First-principles data

crystal & symmetry & functional & result \\
\hline
intermetallic LiRuGa2 & Fm-3m & RPBE & theoretical band gap 0.00 eV \\
orthorhombic NiSi & Pnma & GGA-PBEsol & N(E) within ~0.2 eV of EF 0.255 states/eV per atom \\
PbAl2SnO6 (lead aluminum tin oxide) & R32 & GGA-PBEsol & crystal density 7.433 g/cm³; mean distance to the closest neighbouring atom 1.976 angstrom; a-axis lattice constant 5.295 angstrom; c-axis length 13.14 angstrom; mean bond length between the Pb site and its 12 nearest neighbours 2.692 angstrom \\
intermetallic AgNiCu2 & Cm & r²SCAN & N(E) within ~0.2 eV of EF 0.489 states/eV per atom; ⟨vF⟩ 5.370 10⁵ m/s \\